Simulation summary

We ran HSE06 on r2SCAN geometries on an H atom (neighbours Ga at 1.63 Å (which has 3 O), In at 2.07 Å (4 O); nearest O at 2.61 and 2.69 Å) at an O vacancy holding one H (charge 0; as H on metal; the missing O was bonded to 1 In and 2 Ga; nearest metals Ga at 1.9 Å, In at 1.9 Å, Ga at 2.1 Å, Ga at 3.1 Å and Ga at 3.6 Å) in amorphous mixed oxide of indium, gallium and zinc in the atomic proportions 2:3:1 (remark: not checked against measurements; a learned potential made the glass; this form is never the stable one in HSE06) and found that its A<sub>iso</sub>(¹H) is 91 MHz, its weakest principal hyperfine coupling to the hydrogen-1 nucleus is 78.0 MHz, its principal ¹H hyperfine coupling constant of intermediate magnitude is 79.0 MHz and its A<sub>max</sub>(¹H) (hyperfine principal value of largest magnitude) is 115 MHz.
When an H atom (neighbours Zn at 1.70 Å (which has 4 O); nearest O at 2.32 and 2.50 Å) with the most spin in its sphere at interstitial H (charge 0; as H on metal; nearest metals Zn at 1.7 Å, Zn at 2.8 Å, Ga at 2.9 Å, In at 3.2 Å and In at 3.3 Å) in amorphous In-Ga-Zn oxide (In:Ga:Zn = 2:1:2) is calculated with LAK on r2SCAN geometries (remark: a learned potential made the glass; the structure isn't a minimum in HSE06; this form is never the stable one in HSE06), the A<sub>iso</sub>(¹H) is 976 MHz, the weakest principal hyperfine coupling to the hydrogen-1 nucleus is 974 MHz, the principal ¹H hyperfine coupling constant of intermediate magnitude is 975 MHz and the A<sub>max</sub>(¹H) (hyperfine principal value of largest magnitude) is 978 MHz.